DFT results

Formula, System, Functional, Remark, net Bader charge per unit area of the Cl [e/nm²]
bcc Mo(110)/Cl/bcc Mo(110) junction with 3.6 Cl atoms per nm², "listed from the bottom up, close-packed rows parallel", r²SCAN, an idealized interface, -2.8
C11b-MoSi2(110)/Cl (2.8 nm⁻²)/C11b-MoSi2(110) stack, "listed from the bottom up, close-packed rows parallel", r²SCAN, an idealized interface, -2.3
the bcc Mo(110) / 7.2 Cl atoms per nm² / hcp Ru(0001) junction, "listed from the bottom up, matched at 14:15 surface cells, strained by up to 1.4%, each crystal's close-packed rows turned from the last one's by 11°", r²SCAN, an idealized interface; a lower structure may exist, -4.4
C54 TiSi2(001)/TiSi2(001) interface with 11.9 Cl atoms/nm², "listed from the bottom up, close-packed rows parallel, with a the shortest axis and c the longest", r²SCAN, an idealized interface; a lower structure may exist, -7.8
two CsCl-type RuAl(110) electrodes joined by 7.9 Cl atoms per nm², "listed from the bottom up, close-packed rows parallel", r²SCAN, an idealized interface, -5.1
bcc-Mo(110)/Cl/fcc-Cu(111) heterostructure with chlorine at an areal density of 7.8 atoms/nm², "listed from the bottom up, matched at 11:14 surface cells, strained by up to 1.7%, each crystal's close-packed rows turned from the last one's by 4°", r²SCAN, an idealized interface, -4.6
the CsCl-type IrAl(110) / 7.9 Cl atoms per nm² / CsCl-type IrAl(110) junction, "listed from the bottom up, close-packed rows parallel", r²SCAN, an idealized interface, -4.9
the Rh2Si-terminated MnP-type RhSi(101) / 7.7 Cl atoms per nm² / Rh2Si-terminated MnP-type RhSi(101) junction, "listed from the bottom up, close-packed rows parallel, the two leads twinned", r²SCAN, an idealized interface, -4.7
bcc W(001)/Cl/bcc W(001) junction with 8.3 Cl atoms per nm², "listed from the bottom up, close-packed rows parallel", r²SCAN, an idealized interface, -5.8
Cu-Cu contact between fcc (111) faces with interfacial Cl at 7.5 at/nm², "listed from the bottom up, close-packed rows parallel, the two leads aligned", r²SCAN, an idealized interface, -4.4